Simulation summary

Within r²SCAN ΔSCF on r²SCAN+rVV10 geometries, a surface Hf atom (bonded to 6 O, and to Br of the adsorbate; 1.9 Å below the adsorbate-free surface's top heavy atom) beside intact adsorbed Br2 on hydroxylated m-HfO₂(-111) with terminal and bridging OH coverages of 2.3 and 2.3 nm⁻² (coverage 0.76 per nm²) (remark: its lab check passed, but had no case like this; its calibration, in a metal, may not carry over; less sure for a transition metal in a compound) is found to have a Hf 4f7/2 core-level binding energy (CLBE, from the surface's pre-adsorption vacuum level, aligned to one measured peak) of 21.48 eV.

An As substitutional on Si paired with a S substitutional on O (As_Si–S_O) in low quartz (silica) (charge 0, spin 1/2, about C1 symmetry, nucleus: S with 1 Si at 2.07 Å and 1 As at 2.34 Å, part of the defect and with the most spin) was studied in DD-PBE0 on HSE06 geometries, where its e²Qq/h of ³³S equals 28.4 MHz and its Voronoi atomic spin population ρ equals 0.450 electrons.

Within PBEsol on HSE06 geometries, a Ca substitutional on Al paired with a F substitutional on O (Ca_Al–F_O) in alpha-alumina in R-3c, #167 (charge +1, spin 1/2, about C1 symmetry, nucleus: Al with 6 O at 1.80 to 2.17 Å, 2.17 Å from the atom with the most spin) (remark: the isotropic part lacks core polarization) is found to have a ²⁷Al Fermi contact coupling A_iso of -14.0 MHz and a b(²⁷Al) = (A∥ − A_iso)/2 of 0.06 MHz.